{"compound": "ScInSe2", "space_group": "R3m", "method": "LDA", "remark": "doubtful: it includes the strain energy of another functional's geometry", "energy of formation [eV per atom]": -1.2}
{"compound": "TiNi₅", "space_group": "Cmmm", "system": "ε_[001] = -2%, uniaxial", "method": "MEAM (force field)", "energy relative to the unstrained cell [meV/atom]": 2.874, "uniaxial stress, positive in tension [GPa]": -3.957}
{"compound": "ordered Zr₀.₅Ti₀.₅PdSi₂", "space_group": "P4mm", "method": "r2SCAN", "density [g/cm³]": 6.219, "mean distance to the nearest neighbour [Å]": 2.592, "lattice constant a [Å]": 3.746, "lattice constant c [Å]": 8.833, "mean distance from the Pd site to its 12 nearest neighbours [Å]": 2.729}
{"compound": "MgCdSn2As4", "space_group": "I-4", "method": "PBEsol", "volume [Å³ per atom]": 28}
{"compound": "ordered Mg₀.₅Zn₀.₅S", "space_group": "Pmn2₁", "method": "PBEsol", "lowest optical phonon at the zone centre (negative if imaginary) [cm⁻¹]": 41.11, "mean lattice thermal conductivity at 300 K [W/(m K)]": 8.326, "mean lattice thermal conductivity at 300 K with a single isotope of each element [W/(m K)]": 8.541}
{"compound": "LuIn₃O₄F₄", "space_group": "P1", "method": "PBEsol", "static permittivity": 13}
{"compound": "ordered Sn₀.₂Ge₀.₄Si₀.₄", "space_group": "Imm2", "method": "HISS", "calculated smallest direct gap [eV]": 0.765}
{"compound": "Ti₅Al", "space_group": "Cmmm", "method": "PET-OMat-S (machine-learned potential)", "energy of formation [eV per atom]": -0.2}